First-principles data

ordered Hf0.5Zr0.5O2 (#4), Hf-site Re (ReHf), ordered alloy | r²SCAN (remark: the spin is unsure) | number of singly occupied orbitals in the -5 charge state: 0.0 | on-site magnetic moment of Re in the +2 charge state, integrated over the PAW sphere: 0.80 Bohr magnetons | on-site magnetic moment of Re in the +1 charge state, integrated over the PAW sphere: 1.62 Bohr magnetons | on-site magnetic moment of Re in the 0 charge state, integrated over the PAW sphere: 2.47 Bohr magnetons | on-site magnetic moment of Re in the -1 charge state, integrated over the PAW sphere: 1.78 Bohr magnetons
luzonite Ga3AlAs4 (P-43m), Rh on Al's site, an ordered alloy | r²SCAN (remark: the spin is unsure) | number of singly occupied orbitals in the +2 charge state: 0.0 | number of singly occupied orbitals in the -2 charge state: 2 | on-site magnetic moment of Rh in the -2 charge state, integrated over the PAW sphere: 1.00 Bohr magnetons
zinc blende GaP (#216), Ga-site Nb (NbGa) | r²SCAN (remark: the spin is unsure) | number of singly occupied orbitals in the +2 charge state: 0.0 | number of singly occupied orbitals in the +1 charge state: 1 | number of singly occupied orbitals in the 0 charge state: 2 | on-site magnetic moment of Nb in the +1 charge state, integrated over the PAW sphere: 0.68 Bohr magnetons | on-site magnetic moment of Nb in the 0 charge state, integrated over the PAW sphere: 1.24 Bohr magnetons
ordered Mg0.125Zn0.875Se (#216), Zn-site Ge (GeZn), ordered alloy, Wyckoff position 4b, coordinated by 4 Se at an average distance of 2.47 Å | r²SCAN | number of singly occupied orbitals in the +2 charge state: 0.0 | number of singly occupied orbitals in the +1 charge state: 1 | number of singly occupied orbitals in the 0 charge state: 0.0 | on-site magnetic moment of Ge in the +1 charge state, integrated over the PAW sphere: 0.16 Bohr magnetons
ordered Ga0.25Al0.75P (#215), P-site H (HP), ordered alloy | r²SCAN | number of singly occupied orbitals in the +2 charge state: 0.0 | number of singly occupied orbitals in the 0 charge state: 0.0 | number of singly occupied orbitals in the -1 charge state: 1 | number of singly occupied orbitals in the -2 charge state: 0.0 | on-site magnetic moment of H in the -1 charge state, integrated over the PAW sphere: 0.00 Bohr magnetons
CdI2-type HfS2, Hf-site Ba (BaHf) | r²SCAN+rVV10 | number of singly occupied orbitals in the +2 charge state: 0.0 | number of singly occupied orbitals in the 0 charge state: 0.0
hexagonal GaN, N-site Si (SiN) | r²SCAN (remark: the spin is unsure) | number of singly occupied orbitals in the +3 charge state: 0.0
2H-MoTe2 (#194), interstitial Cr atom (Cr_{i}) | r²SCAN+rVV10 (remark: a lower state may be missing) | number of singly occupied orbitals in the +2 charge state: 4 | number of singly occupied orbitals in the +1 charge state: 1 | number of singly occupied orbitals in the -1 charge state: 3 | on-site magnetic moment of Cr in the +2 charge state, integrated over the PAW sphere: 3.40 Bohr magnetons | on-site magnetic moment of Cr in the +1 charge state, integrated over the PAW sphere: 1.23 Bohr magnetons | on-site magnetic moment of Cr in the -1 charge state, integrated over the PAW sphere: 2.09 Bohr magnetons
β-Si3N4 (#176), interstitial B atom (B_{i}) | r²SCAN (remark: the spin is unsure; a lower state may be missing; the guest may have taken a host atom's site) | number of singly occupied orbitals in the -3 charge state: 0.0
ZnInGaO4 (zinc indium gallium oxide) (#160), interstitial Co atom (Co_{i}) | r²SCAN (remark: a lower state may be missing) | number of singly occupied orbitals in the +2 charge state: 3 | number of singly occupied orbitals in the +1 charge state: 2 | on-site magnetic moment of Co in the +2 charge state, integrated over the PAW sphere: 2.57 Bohr magnetons | on-site magnetic moment of Co in the +1 charge state, integrated over the PAW sphere: 1.94 Bohr magnetons
ordered In0.25Al0.75P (#215), Al-site Nb (NbAl), ordered alloy | r²SCAN (remark: the spin is unsure) | number of singly occupied orbitals in the +2 charge state: 0.0 | number of singly occupied orbitals in the +1 charge state: 1 | number of singly occupied orbitals in the 0 charge state: 2 | number of singly occupied orbitals in the -1 charge state: 3 | on-site magnetic moment of Nb in the +1 charge state, integrated over the PAW sphere: 0.73 Bohr magnetons | on-site magnetic moment of Nb in the 0 charge state, integrated over the PAW sphere: 1.30 Bohr magnetons
ZrSiO4 (#141), interstitial Al atom (Al_{i}) | r²SCAN (remark: the spin is unsure; a lower state may be missing) | number of singly occupied orbitals in the +3 charge state: 0.0 | number of singly occupied orbitals in the +1 charge state: 0.0 | number of singly occupied orbitals in the 0 charge state: 1 | on-site magnetic moment of Al in the 0 charge state, integrated over the PAW sphere: 0.00 Bohr magnetons
ordered In0.25Al0.75As (#215), Al-site Ge (GeAl), ordered alloy | r²SCAN | number of singly occupied orbitals in the +1 charge state: 0.0 | number of singly occupied orbitals in the 0 charge state: 1 | number of singly occupied orbitals in the -1 charge state: 0.0
ordered Mg0.5Zn0.5O (#26), Mg-site Nb (NbMg), ordered alloy | r²SCAN (remark: the spin is unsure) | number of singly occupied orbitals in the +3 charge state: 0.0 | number of singly occupied orbitals in the +2 charge state: 1 | number of singly occupied orbitals in the +1 charge state: 2 | on-site magnetic moment of Nb in the +2 charge state, integrated over the PAW sphere: 0.75 Bohr magnetons | on-site magnetic moment of Nb in the +1 charge state, integrated over the PAW sphere: 0.91 Bohr magnetons
alpha-AlF3 (R-3c), Se on F's site | r²SCAN | number of singly occupied orbitals in the +5 charge state: 0.0 | number of singly occupied orbitals in the +4 charge state: 1 | number of singly occupied orbitals in the +3 charge state: 0.0 | number of singly occupied orbitals in the +1 charge state: 0.0 | number of singly occupied orbitals in the 0 charge state: 1 | number of singly occupied orbitals in the -1 charge state: 0.0
MgZnSe2 (P-4m2), Na on Mg's site, an ordered alloy | r²SCAN+rVV10 | number of singly occupied orbitals in the +1 charge state: 0.0 | number of singly occupied orbitals in the 0 charge state: 1 | number of singly occupied orbitals in the -1 charge state: 0.0
ordered In0.125Al0.875N (#8), Al-site Pd (PdAl), ordered alloy, Wyckoff position 2a, coordinated by 4 N at an average distance of 1.91 Å | r²SCAN (remark: the spin is unsure) | number of singly occupied orbitals in the +2 charge state: 1 | number of singly occupied orbitals in the +1 charge state: 2 | number of singly occupied orbitals in the 0 charge state: 3 | number of singly occupied orbitals in the -1 charge state: 2 | number of singly occupied orbitals in the -2 charge state: 1 | number of singly occupied orbitals in the -3 charge state: 0.0
Al4Sb3As (P-43m), interstitial Cr, an ordered alloy | r²SCAN+rVV10 (remark: a lower state may be missing) | number of singly occupied orbitals in the +2 charge state: 4 | number of singly occupied orbitals in the +1 charge state: 5 | on-site magnetic moment of Cr in the +2 charge state, integrated over the PAW sphere: 3.43 Bohr magnetons | on-site magnetic moment of Cr in the +1 charge state, integrated over the PAW sphere: 3.70 Bohr magnetons
wurtzite BeO (P63mc), Bi on Be's site | r²SCAN | number of singly occupied orbitals in the +3 charge state: 0.0 | number of singly occupied orbitals in the +2 charge state: 1 | number of singly occupied orbitals in the +1 charge state: 0.0 | number of singly occupied orbitals in the 0 charge state: 1 | number of singly occupied orbitals in the -1 charge state: 0.0 | number of singly occupied orbitals in the -2 charge state: 1
Si2CN4 (#41), interstitial P atom (P_{i}) | r²SCAN (remark: the spin is unsure; a lower state may be missing) | number of singly occupied orbitals in the -3 charge state: 0.0 | on-site magnetic moment of P in the +2 charge state, integrated over the PAW sphere: 0.37 Bohr magnetons | on-site magnetic moment of P in the 0 charge state, integrated over the PAW sphere: 0.36 Bohr magnetons | on-site magnetic moment of P in the -2 charge state, integrated over the PAW sphere: 0.38 Bohr magnetons
cubic La2O3 (#206), La-site Mg (MgLa), Wyckoff 8a site, 6-fold coordinated by O, mean neighbour distance 2.45 Å | r²SCAN | number of singly occupied orbitals in the +2 charge state: 1 | number of singly occupied orbitals in the +1 charge state: 0.0 | number of singly occupied orbitals in the -1 charge state: 0.0 | on-site magnetic moment of Mg in the +2 charge state, integrated over the PAW sphere: 0.00 Bohr magnetons
ordered Ga0.5Al0.5Sb (#115), Ga-site C (CGa), ordered alloy | r²SCAN+rVV10 | number of singly occupied orbitals in the +1 charge state: 0.0 | number of singly occupied orbitals in the 0 charge state: 1 | number of singly occupied orbitals in the -1 charge state: 0.0 | on-site magnetic moment of C in the 0 charge state, integrated over the PAW sphere: 0.12 Bohr magnetons
ordered ZnSe0.25S0.75 (#215), Zn-site Pb (PbZn), ordered alloy | r²SCAN | number of singly occupied orbitals in the +2 charge state: 0.0 | number of singly occupied orbitals in the +1 charge state: 1 | number of singly occupied orbitals in the 0 charge state: 0.0 | on-site magnetic moment of Pb in the +1 charge state, integrated over the PAW sphere: 0.12 Bohr magnetons
ordered Mg0.75Cd0.25Te (#215), Mg-site B (BMg), ordered alloy | r²SCAN+rVV10 | number of singly occupied orbitals in the +1 charge state: 0.0 | number of singly occupied orbitals in the 0 charge state: 1 | number of singly occupied orbitals in the -1 charge state: 0.0